At the r2SCAN+rVV10 level, Cr$_2$GeTe$_3$ (No. 162) (remark: the magnetic order is undecided) shows a max. atomic moment of 3.85 μB, a net magnetization of 0.59 T, an absolute DOS spin polarization at E$_F$ of 28 % and an energy by which FM order is favored over the best competing order of 2 meV per magnetic atom.
According to r2SCAN+rVV10, CoAlCrBSe$_6$ (No. 12) (remark: the magnetic order is undecided) has a max. atomic moment of 2.73 μB and an energy by which FM order is favored over the best competing order of -2.4 meV per magnetic atom.
According to r²SCAN, Co$_9$Si (No. 74) has a max. atomic moment of 2.07 μB, a net magnetization of 1.74 T, an absolute DOS spin polarization at E$_F$ of 67 % and an energy by which FM order is favored over the best competing order of 40 meV per magnetic atom.
At the r²SCAN level, Fe$_2$Ni$_2$Ir (No. 139) shows a max. atomic moment of 3.22 μB, a net magnetization of 1.63 T, an absolute DOS spin polarization at E$_F$ of 35 % and an energy by which FM order is favored over the best competing order of 34 meV per magnetic atom.
At the r²SCAN level, Ti$_2$AuGa (No. 25) (remark: the magnetic order is undecided) shows a max. atomic moment of 0.98 μB, a net magnetization of 0.00 T, an absolute DOS spin polarization at E$_F$ of 0.00 % and an energy by which FM order is favored over the best competing order of -4 meV per magnetic atom.
According to r²SCAN, Fe2IrGa (P4/mmm) has a max. atomic moment of 2.98 μB, a net magnetization of 1.35 T, an absolute DOS spin polarization at E$_F$ of 60 % and an energy by which FM order is favored over the best competing order of 5 meV per magnetic atom.
At the r2SCAN+U level, TiTaO$_4$ (No. 2) shows a max. atomic moment of 0.69 μB, a net magnetization of 0.00 T and an energy by which FM order is favored over the best competing order of -2 meV per magnetic atom.
At the r2SCAN+rVV10 level, La$_2$VTe$_4$ (No. 12) (remark: the magnetic order is undecided) shows a max. atomic moment of 2.40 μB, a net magnetization of 0.00 T, an absolute DOS spin polarization at E$_F$ of 76 % and an energy by which FM order is favored over the best competing order of -126 meV per magnetic atom.